DFT results

According to DFT-PBE, Hf1 N4 Si2 (No. 6) has a V/N of 12.4 Å^3/atom.
According to DFT-PBE, Fe6 Nd1 Te8 (No. 148) has a V/N of 22.6 Å^3/atom.
According to DFT-PBEsol, Br1 Cs2 I5 Sn1 (No. 107) has a V/N of 41.9 Å^3/atom.
According to TPSS, YLuSi2O7 (C2) (+1.6% uniaxial strain along [001]) has a V/N of 12.8 Å^3/atom.